First-principles data

r2SCAN on HSE06 geometries predicts that the C-La pair (C_Al–La_Al) in alpha-Al2O3 (R-3c) (charge +2, spin 1/2, about C1 symmetry, nucleus: Al with 6 O at 1.84 to 1.97 Å, 3.75 Å from the atom with the most spin) (remark: the sign means little, as η is near 1) has a ²⁷Al quadrupolar coupling constant of -1.81 MHz.
r2SCAN on HSE06 geometries predicts that Cr substituting for Al (Cr_Al) in wurtzite AlN (charge +2, spin 1/2, about Cs symmetry, nucleus: Al with 4 N at 1.87 to 1.97 Å, 3.12 Å from the atom with the most spin, mean of 2 alike) has a ²⁷Al quadrupolar coupling constant of 7.85 MHz and a Voronoi spin population of the atom of 0.005 electrons.